PBE gives ordered YTa<sub>0.5</sub>Nb<sub>0.5</sub>O<sub>4</sub> in C222 (uniaxially strained by +2.4% along [001]) a longest distance from Y to its first shell of neighbours of 2.170 Å and a mean transverse strain of -0.996 %.

r²SCAN gives YNbO4 in P21/c (+2.4% biaxial strain in the (001) plane) a longest distance from Y to its first shell of neighbours of 2.367 Å and a strain normal to the (001) plane of -1.880 %.

r²SCAN gives Y4AsO4Cl in P2/m (-0.5% uniaxial strain along [010]) a longest distance from Y to its first shell of neighbours of 2.345 Å and a mean transverse strain of 0.141 %.

PBEsol predicts that M'-YTaO<sub>4</sub> in P2/c (uniaxially strained by +2% along [001]) has a longest distance from Y to its first shell of neighbours of 2.474 Å and a mean transverse strain of -0.601 %.